Computed values

compound & system & functional & remark & result \\
\hline
bare tetragonal W2N(001), of the β-Mo2N type & reaction Ru(EtCp)2 → C14H17Ru* + H* (by C-H scission, on the surface's metal atoms; Ru(EtCp)2 = bis(ethylcyclopentadienyl)ruthenium) at a full inhibitor layer of (dimethylamino)trimethylsilane (bound by SiMe3(NMe2) → SiC5H14N* + ½ H2; 2.0 per nm²), 1.46 nm² cell & optB88-vdW//r2SCAN+rVV10 & not checked against measurements; its electronic state is in doubt; the slab has a lower form; the top may be a constrained point on the way into the layer & transition-state energy relative to the separated reactants 0.59 eV; barrier height measured from the adsorbed state 1.84 eV; shift of the transition-state energy by the inhibitor, inhibited less uninhibited surface, each at its best site 4.00 eV \\
pristine W(110) & reaction [C4H9S]* + AlMe2(OiPr) → Me* + [C4H9S]AlMe(OiPr) (AlMe2(OiPr) = isopropoxodimethylaluminium) at a full inhibitor layer of butanethiol (bound by BuSH → C4H9S* + ½ H2; 6.1 per nm²), simulation cell cross-section 1.48 nm² & rev-vdW-DF2//r2SCAN+rVV10 & not checked against measurements; an inhibitor lifts off the surface, over an unknown barrier; from a constrained structure, not a true saddle & transition-state energy relative to the separated reactants 3.32 eV; barrier height measured from the adsorbed state 3.65 eV \\
TiN (100), bare & reaction MoCl5 → MoCl4* + Cl* at a full inhibitor layer of benzoic acid (bound by PhCOOH → C7H5O2* + ½ H2; 5.6 per nm²), less one molecule per cell,, simulation cell cross-section 1.78 nm² & rev-vdW-DF2//r2SCAN+rVV10 & not checked against measurements; the top may be a constrained point on the way into the layer & transition-state energy relative to the separated reactants 1.79 eV; shift of the transition-state energy by the inhibitor, inhibited less uninhibited surface, each at its best site 6.62 eV \\
a-SiO$_{2}$ with an OH site density of 4.1 sites/nm² & reaction O-H* + HfCl4 → O-HfCl3* + HCl at a full inhibitor layer of octylphosphonic acid (bound by OctPO3H2 + OH* → PC8H18O3* + H2O; 4.1 per nm²), less one molecule per cell,, simulation cell cross-section 1.45 nm² & rev-vdW-DF2//r2SCAN+rVV10 & not checked against measurements; one patch of a glass that a learned potential made; the reference layer relaxed to a lower form; the slab has a lower form; the top may be a constrained point on the way into the layer & transition-state energy relative to the separated reactants -0.18 eV; shift of the transition-state energy by the inhibitor, inhibited less uninhibited surface, each at its best site 0.29 eV \\
pristine Cu(111) & reaction Ru(chd)(CO)3 → Ru(CO)3* + chd* (Ru(chd)(CO)3 = tricarbonyl(1,3-cyclohexadiene)ruthenium) at a full inhibitor layer of aniline (bound by aniline → C6H6N* + ½ H2; 5.4 per nm²), simulation cell cross-section 1.48 nm² & optB88-vdW//r2SCAN+rVV10 & not checked against measurements; a surface atom is drawn up, over an unknown barrier; from a constrained structure, not a true saddle & transition-state energy relative to the separated reactants 2.51 eV; barrier height measured from the adsorbed state 3.10 eV; shift of the transition-state energy by the inhibitor, inhibited less uninhibited surface, each at its best site 3.13 eV \\
amorphous Si$_{3}$N$_{4}$ slab with NH$_{2}$ and NH densities of 4.3 and 4.3 nm⁻² bearing the N-WF$_{5}$* species left when WF$_{6}$ reacts with N-H* and gives off HF & reaction WF5* + H2 → WHF4* + HF, simulation cell cross-section 1.16 nm² & HSE06-D3(BJ)//r2SCAN+rVV10 with a ωB97M-V cluster correction & not checked against measurements; its edge-sharing tetrahedra may be unusually reactive; one patch of a glass that a learned potential made; the precursor's own reaction is doubtful; the slab has a lower form & transition-state energy relative to the separated reactants 0.99 eV; reaction energy from the separated reactants to the adsorbed products 0.68 eV; desorption energy of the gaseous by-product 0.62 eV \\
pristine Ru(0001) & reaction HfCp(NMe2)3 → C11H22HfN3* + H* (by C-H scission; HfCp(NMe2)3 = (cyclopentadienyl)tris(dimethylamido)hafnium) at a full inhibitor layer of (dimethylamino)dimethyl(octyl)silane (bound by SiMe2(nOct)(NMe2) → SiC12H28N* + ½ H2; 1.9 per nm²), less one molecule per cell,, simulation cell cross-section 1.57 nm² & optB88-vdW//r2SCAN+rVV10 & not checked against measurements; the reference layer relaxed to a lower form & transition-state energy relative to the separated reactants -0.28 eV; barrier height measured from the adsorbed state 1.09 eV; shift of the transition-state energy by the inhibitor, inhibited less uninhibited surface, each at its best site 1.89 eV; reaction energy from the separated reactants to the adsorbed products -0.93 eV \\
a-HfO$_{2}$ with an OH site density of 6.7 sites/nm² & reaction O-H* + HfCl4 → O-HfCl3* + HCl at a full inhibitor layer of isopropanol (bound by iPrOH + OH* → C3H7O* + H2O; 5.0 per nm²), simulation cell cross-section 1.19 nm² & optB88-vdW//r2SCAN+rVV10 & not checked against measurements; from a constrained structure, not a true saddle; one patch of a glass that a learned potential made & transition-state energy relative to the separated reactants 1.81 eV; barrier height measured from the adsorbed state 2.42 eV; shift of the transition-state energy by the inhibitor, inhibited less uninhibited surface, each at its best site 3.30 eV \\
Mo(110) with a (2×1) overlayer of 0.5 ML O in threefold hollow sites & reaction MoCl5 → MoCl4* + Cl* at a full inhibitor layer of butanethiol (bound by BuSH → C4H9S* + ½ H2; 5.0 per nm²), less one molecule per cell,, simulation cell cross-section 1.82 nm² & r2SCAN+rVV10 & not checked against measurements; an unconfirmed saddle; the reference layer relaxed to a lower form & transition-state energy relative to the separated reactants -1.52 eV \\
wurtzite CoO(0001) with 5.7 bridging OH per nm² (a model of native cobalt oxide) & reaction O-H* + Ru(tmm)(CO)3 → O-Ru(CO)3(tmm·H)* (Ru(tmm)(CO)3 = tricarbonyl(trimethylenemethane)ruthenium) at a full inhibitor layer of (dimethylamino)trimethylsilane (bound by SiMe3(NMe2) + H* → SiC3H9* + C2H7N; 2.8 per nm²), less one molecule per cell,, simulation cell cross-section 1.40 nm² & HSE06-D3(BJ)//r2SCAN+rVV10 & not checked against measurements & transition-state energy relative to the separated reactants 0.79 eV; barrier height measured from the adsorbed state 1.65 eV; shift of the transition-state energy by the inhibitor, inhibited less uninhibited surface, each at its best site 0.42 eV; reaction energy from the separated reactants to the adsorbed products 0.90 eV \\
bare Pnma-NiSi(010) (b < a, c) & reaction MoO2Cl2 → MoO2Cl* + Cl* at a full inhibitor layer of butanethiol (bound by BuSH → C4H9S* + H*; 4.4 per nm²), less one molecule per cell,, simulation cell cross-section 1.13 nm² & rev-vdW-DF2//r2SCAN+rVV10 & not checked against measurements; from a constrained structure, not a true saddle; the reference layer relaxed to a lower form; the slab has a lower form; the top may be a constrained point on the way into the layer & transition-state energy relative to the separated reactants -0.36 eV; shift of the transition-state energy by the inhibitor, inhibited less uninhibited surface, each at its best site 1.40 eV \\
pristine Rh(111) & reaction [C6H6N]* + MoO2Cl2 → Cl* + [C6H6N]MoO2Cl at a full inhibitor layer of aniline (bound by aniline → C6H6N* + ½ H2; 3.0 per nm²), simulation cell cross-section 0.99 nm² & optB88-vdW//r2SCAN+rVV10 & not checked against measurements; an unconfirmed saddle; its electronic state is in doubt; r2SCAN+rVV10's magnetism here may be an artefact & transition-state energy relative to the separated reactants -0.17 eV; barrier height measured from the adsorbed state 0.90 eV \\
adsorbate-free (111) surface of CoSi$_{2}$ whose outermost trilayer is Si-Co-Si & reaction Hf(NMe2)4 → C8H23HfN4* + H* (by C-H scission; Hf(NMe2)4 = tetrakis(dimethylamido)hafnium) at a full inhibitor layer of aniline (bound by aniline → C6H6N* + H*; 3.6 per nm²), less one molecule per cell,, simulation cell cross-section 1.10 nm² & r2SCAN+rVV10 & not checked against measurements; an unconfirmed saddle & transition-state energy relative to the separated reactants -0.13 eV; barrier height measured from the adsorbed state 0.83 eV; shift of the transition-state energy by the inhibitor, inhibited less uninhibited surface, each at its best site 2.48 eV \\
hydroxylated wurtzite ZnO(0001), with 5.6 bridging OH per nm² & reaction O-H* + HfCl4 → O-HfCl3* + HCl at a full inhibitor layer of (dimethylamino)trimethylsilane (bound by SiMe3(NMe2) + H* → SiC3H9* + C2H7N; 2.8 per nm²), less one molecule per cell,, 1.44 nm² cell & optB88-vdW//r2SCAN+rVV10 & not checked against measurements; from a constrained structure, not a true saddle; the polar slab has an unscreened field; the products lie above the transition state & transition-state energy relative to the separated reactants -2.65 eV; shift of the transition-state energy by the inhibitor, inhibited less uninhibited surface, each at its best site -0.04 eV \\
amorphous MoO3 with 4.1 OH per nm² (a model of molybdenum's native oxide) & reaction [C4H9O3P]H* + Ru(EtCp)2 → [C4H9O3P]Ru(EtCp)* + EtCpH (Ru(EtCp)2 = bis(ethylcyclopentadienyl)ruthenium) at a full inhibitor layer of butylphosphonic acid (bound by BuPO3H2 + OH* → PC4H10O3* + H2O; 3.4 per nm²), 1.46 nm² cell & rev-vdW-DF2//r2SCAN+rVV10 & not checked against measurements; its electronic state is in doubt; may be too low, as electrons probably enter the slab's coarsely sampled conduction band; one patch of a glass that a learned potential made & transition-state energy relative to the separated reactants 1.72 eV; barrier height measured from the adsorbed state 2.44 eV; reaction energy to the fully separated products, referenced to the separated reactants 2.13 eV \\
Si$_{0.5}$Ge$_{0.5}$(100) whose mixed Si-Ge dimers bear OH on Si and H on Ge, on alternating sides of the row & reaction O-[C3H9Si]* + Ru(EtCp)2 → O-Ru(EtCp)* + [C3H9Si]EtCp (Ru(EtCp)2 = bis(ethylcyclopentadienyl)ruthenium) at a full inhibitor layer of (dimethylamino)trimethylsilane (bound by SiMe3(NMe2) + H* → SiC3H9* + C2H7N; 3.3 per nm²), less one molecule per cell,, simulation cell cross-section 1.22 nm² & r2SCAN+rVV10 & not checked against measurements; from a constrained structure, not a true saddle; one random arrangement of the alloy & transition-state energy relative to the separated reactants 4.44 eV; barrier height measured from the adsorbed state 5.37 eV \\
O-Ru(EtCp)*-modified a-Al$_{2}$O$_{3}$ (7.2 OH per square nanometre), the chemisorbed product of O-H* + Ru(EtCp)(dmpd) → O-Ru(EtCp)* + Hdmpd & reaction Ru(EtCp)* + H2 → RuH(EtCp)* + H* (with that H on an atom that held the fragment), simulation cell cross-section 1.11 nm² & optB88-vdW//r2SCAN+rVV10 & not checked against measurements; one patch of a glass that a learned potential made; the slab has a lower form & transition-state energy relative to the separated reactants 0.70 eV; reaction energy from the separated reactants to the adsorbed products 0.26 eV \\
pristine cubic TaN(100), distorted & reaction Mo(PhEt)2 → C16H19Mo* + H* (by C-H scission, on the surface's metal atoms; Mo(PhEt)2 = bis(ethylbenzene)molybdenum), simulation cell cross-section 1.54 nm² & RPBE//r2SCAN+rVV10 & r2SCAN+rVV10 missed its lab check on barriers; a higher saddle may lie on the way; a structure isn't fully relaxed; its electronic state is in doubt; the ideal slab's distortion is peculiar to this cell & transition-state energy relative to the separated reactants 1.92 eV \\
pristine Ir(111) & reaction Ru(EtCp)2 → Ru(EtCp)* + EtCp* (Ru(EtCp)2 = bis(ethylcyclopentadienyl)ruthenium) at a full inhibitor layer of aniline (bound by aniline → aniline*; 1.3 per nm²), less one molecule per cell,, simulation cell cross-section 1.59 nm² & rev-vdW-DF2//r2SCAN+rVV10 & not checked against measurements; from a constrained structure, not a true saddle & transition-state energy relative to the separated reactants -1.68 eV; shift of the transition-state energy by the inhibitor, inhibited less uninhibited surface, each at its best site 0.24 eV \\
(2×1)-reconstructed Si(100) with each dimer capped by one NH$_{2}$ and one H (NH$_{2}$ groups all on the same side of the row) & reaction N-H* + Hf(MeCp)2Me(OMe) → N-Hf(MeCp)2(OMe)* + CH4 (Hf(MeCp)2Me(OMe) = methoxo(methyl)bis(methylcyclopentadienyl)hafnium), simulation cell cross-section 1.18 nm² & optB88-vdW//r2SCAN+rVV10 & r2SCAN+rVV10 missed its lab check on barriers & transition-state energy relative to the separated reactants 0.10 eV \\
a-TiO$_{2}$ with an OH site density of 4.1 sites/nm² & reaction O-H* + TiCl4 → O-TiCl3* + HCl at a full inhibitor layer of (dimethylamino)trimethylsilane (bound by SiMe3(NMe2) + H* → SiC3H9* + C2H7N; 3.4 per nm²), less one molecule per cell,, simulation cell cross-section 1.46 nm² & ωB97M-V//r2SCAN+rVV10 & not checked against measurements; one patch of a glass that a learned potential made & transition-state energy relative to the separated reactants -0.19 eV; barrier height measured from the adsorbed state 0.97 eV; shift of the transition-state energy by the inhibitor, inhibited less uninhibited surface, each at its best site 0.79 eV; reaction energy from the separated reactants to the adsorbed products -0.92 eV; reaction energy to the fully separated products, referenced to the separated reactants -0.63 eV \\